Computed values

r2SCAN predicts that tetragonal As2 K1 Mg2 Rb1 (space group P4mm, No. 99) has a density ρ of 3.216 g/cc, an average nearest-neighbour interatomic distance of 2.980 Å, a lattice parameter a of 4.573 Å, a unit-cell parameter c of 7.975 Å and an average of the 9 shortest interatomic distances from the Rb site of 3.615 Å.